the reaction RuO(C6H6)* → RuO* + C6H6* on Ru(10-11) by harmonic transition-state theory on RPBE//rev-vdW-DF2 (remark: close to its periodic image, so may depend on the cell's size) => log10 of the forward rate constant in s⁻¹ (200 °C) 8.7, log10 of the forward rate constant in s⁻¹ (300 °C) 9.3, log10 of the forward rate constant in s⁻¹ (400 °C) 9.8, log10 of the backward rate constant in s⁻¹ (300 °C, per site at unit coverages) 7.6
cyclo[CH(CH₃)CH₂CH₂CH₂CH₂CH₂]* → cyclo[C(CH₃)CH₂CH₂CH₂CH₂CH₂]* + H* on Mo(110) by harmonic transition-state theory on r²SCAN+rVV10//rev-vdW-DF2 (remark: the same calculation in rev-vdW-DF2 missed its lab check on barriers) => log10 of the forward rate constant in s⁻¹ (200 °C) 4.1, log10 of the forward rate constant in s⁻¹ (300 °C) 5.5, log10 of the forward rate constant in s⁻¹ (400 °C) 6.6, log10 of the backward rate constant in s⁻¹ (300 °C, per site at unit coverages) 3.5, log10 of the reaction probability per collision from the gas (300 °C) -3.0
H-transfer step from adsorbed CH₂CCCHCHCH to the Rh(211) surface, CH₂CCCHCHCH* → CH₂CCCHCHC* + H* by harmonic transition-state theory on optB88-vdW//rev-vdW-DF2 (remark: the same calculation in rev-vdW-DF2 missed its lab check on barriers) => log10 of the forward rate constant in s⁻¹ (200 °C) 8.7, log10 of the forward rate constant in s⁻¹ (300 °C) 9.5, log10 of the forward rate constant in s⁻¹ (400 °C) 10.1, log10 of the backward rate constant in s⁻¹ (300 °C, per site at unit coverages) 6.5